{"formula": "KNaAg2(NO3)2F2", "sg": "Imm2", "xc": "DFT-r2SCAN", "computed band gap Eg [eV]": 1.84}
{"formula": "Fe2PdS4", "sg": "Imma", "xc": "HSE06+D3", "remark": "the magnetic order is undecided", "maximum on-site magnetic moment [μB]": 3.51}
{"formula": "Ag3InGeO5", "sg": "P-1", "xc": "DFT-r2SCAN", "density [g/cc]": 7.24, "E_hull (compound itself excluded from the hull) [meV/atom]": 38, "cohesive energy [eV/atom]": 3.96}
{"formula": "PdGa2Se4", "sg": "P21/c", "xc": "r2SCAN+rVV10", "atomic volume [Å³/atom]": 24.6}
{"formula": "YAu3S3", "sg": "Fddd", "xc": "r2SCAN+rVV10", "atomic volume [Å³/atom]": 22.3}
{"formula": "CoGa2VTe6", "sg": "P2/m", "xc": "r2SCAN+rVV10", "atomic volume [Å³/atom]": 26.4}
{"formula": "KCuS", "sg": "I4/mmm", "xc": "DFT-HSE06", "computed band gap Eg [eV]": 2.74}
{"formula": "Pt2CoGa", "sg": "I4/mmm", "xc": "DFT-r2SCAN", "rigidity modulus [GPa]": 82, "elastic modulus (E) [GPa]": 217}
{"formula": "Os5Ir2B7", "sg": "P-6m2", "xc": "DFT-r2SCAN", "density [g/cc]": 16.09, "E_hull (compound itself excluded from the hull) [meV/atom]": 21, "cohesive energy [eV/atom]": 7.26, "DOS(EF) [per eV per atom]": 0.24}
{"formula": "SrAl3B", "sg": "P-1", "xc": "DFT-r2SCAN", "density [g/cc]": 2.96, "E_hull (compound itself excluded from the hull) [meV/atom]": 224, "cohesive energy [eV/atom]": 3.85, "DOS(EF) [per eV per atom]": 0.42}
{"formula": "VCu2Zn", "sg": "P4/mmm", "xc": "DFT-r2SCAN", "density [g/cc]": 8.04, "E_hull (compound itself excluded from the hull) [meV/atom]": 16, "cohesive energy [eV/atom]": 3.53, "DOS(EF) [per eV per atom]": 0.42}
{"formula": "ScHg2Sn", "sg": "Cmcm", "case": "(221) surface", "xc": "r2SCAN+rVV10", "surface energy [J/m^2]": 0.80}
{"formula": "Nb3Ag5", "sg": "P4/mmm", "xc": "DFT-r2SCAN", "magnetic moment [μB per atom]": 0.00}
{"formula": "La2CuO4", "sg": "Cmce", "xc": "spin-polarised G₀W₀@HSE06", "energy of the lowest unoccupied d state relative to the CBM (G0W0 on HSE06) [eV]": 0.05}
{"formula": "CoAu2Mo2Te5", "sg": "P21/m", "xc": "r2SCAN+rVV10", "atomic volume [Å³/atom]": 23.0}
{"formula": "ZnScN", "sg": "P63/mmc", "xc": "DFT-r2SCAN", "formation energy per atom [eV/atom]": -0.68}
{"formula": "Mg3Au2Al5", "sg": "C2/c", "xc": "DFT-PBEsol", "magnetic moment [μB per atom]": 0.00}
{"formula": "HfTi2N4", "sg": "P2/c", "xc": "DFT-r2SCAN", "magnetic moment [μB per atom]": 0.00}
{"formula": "arsenic tritelluride", "sg": "I-4", "xc": "r2SCAN+D4", "magnetic moment [μB per atom]": 0.00}
{"formula": "Cu3In2Sb4", "sg": "C2/m", "xc": "r2SCAN+rVV10", "formation energy per atom [eV/atom]": -0.01}
{"formula": "TiSi3", "sg": "I4/mmm", "xc": "DFT-r2SCAN", "formation energy per atom [eV/atom]": -0.04}
{"formula": "Ba3B16O8", "sg": "C2", "xc": "DFT-r2SCAN", "density [g/cc]": 4.01, "cohesive energy [eV/atom]": 6.31}
{"formula": "Sc4MnRh6Si6", "sg": "Im-3m", "xc": "DFT-r2SCAN", "rigidity modulus [GPa]": 89, "elastic modulus (E) [GPa]": 218}
{"formula": "Hf2V5Ni3", "sg": "Pmma", "xc": "DFT-r2SCAN", "formation energy per atom [eV/atom]": -0.22}
{"formula": "Ag2IrWO6", "sg": "R-3", "xc": "DFT-r2SCAN", "density [g/cc]": 9.95, "E_hull (compound itself excluded from the hull) [meV/atom]": 131, "cohesive energy [eV/atom]": 4.93, "DOS(EF) [per eV per atom]": 0.30}
{"formula": "FeScSb2O6", "sg": "Pcc2", "xc": "r2SCAN+U+rVV10", "density [g/cc]": 5.31, "E_hull (compound itself excluded from the hull) [meV/atom]": 60}
{"formula": "P2O5", "sg": "Pmn21", "observed": "P4O10 (phase not stated): formation enthalpy -713.2 kcal/mol (298 K, relative to white phosphorus)", "xc": "r2SCAN+rVV10", "formation energy per atom [eV/atom]": -2.14}
{"formula": "Sc2Cr3Ge4", "sg": "Pnma", "xc": "DFT-r2SCAN", "formation energy per atom [eV/atom]": -0.46}
{"formula": "BaAg3GaSe4", "sg": "C2/m", "xc": "DFT-r2SCAN", "formation energy per atom [eV/atom]": -0.81}
{"formula": "Pb2ZrTiO6", "sg": "P4mm", "xc": "DFT-HSE06", "computed band gap Eg [eV]": 3.47}
{"formula": "rock-salt magnesium selenide", "sg": "Fm-3m", "xc": "a fit to the RPA's screening (on r2SCAN's bands)", "inverse screening length [Å⁻¹]": 1.22}
{"formula": "VOsSi", "sg": "Pnma", "xc": "DFT-r2SCAN", "bulk modulus [GPa]": 219}